Simulation summary

HSE06 on r2SCAN geometries run on amorphous InGaZnO4 of low density (5.24 g/cm³), O atom (bonded to 2 In, 1 Ga and 1 Zn; 2.93 Å from the defect) at an O vacancy holding two H (charge +2; as one H on metal and a hydroxyl; the missing O was bonded to 2 Ga and 1 Zn; nearest metals Ga at 1.9 Å, Ga at 1.9 Å, Zn at 2.6 Å, In at 3.6 Å and Ga at 3.8 Å) (remark: such values missed their lab check; a learned potential made the glass) finished: ¹⁷O quadrupole coupling constant (C_Q) = 2.88 MHz